HSE06's gap, shifted by Allen-Heine-Cardona theory (r2SCAN) and a learned potential's expansion (of a structure that only it relaxed) gives Li2SrSe2 (P-3m1) a renormalised energy gap at 300 K based on r2SCAN phonons of 3.57 eV.